DFT results

Task: estimate the r2SCAN result for WCo₂ZnAl₄ (I4/mmm).
Answer: volume 13.0 Å³ per atom

Q: What does r2SCAN give for LiSrCaAu (F-43m)?
A: The net magnetic moment is 0.00 μB per atom.

Task: estimate the r2SCAN+U result for Cu₂V₂F₁₅ (P-1).
Answer: volume 13.1 Å³ per atom

Task: estimate the r2SCAN result for RbAuBr₂ (I4/mcm).
Answer: formation energy -1.09 eV per atom

Task: estimate the PBE result for Hf₄V₂O₁₁ (C2/m).
Answer: formation energy -3.03 eV per atom

Task: estimate the r2SCAN+U result for Li2FeO3 (Cmc21).
Answer: largest altermagnetic splitting 0.26 eV, mean altermagnetic splitting 0.035 eV and lead of the best altermagnetic order over the best other 2.4 meV per magnetic atom

Task: estimate the r2SCAN+rVV10 result for Si2O3(OH)2 (Cmc21).
Answer: net magnetic moment 0.00 μB per atom

Q: What does DD-r2SCANH with spin-orbit coupling give for ThIF₃ (P-6m2)?
A: The calculated band gap is 4.21 eV.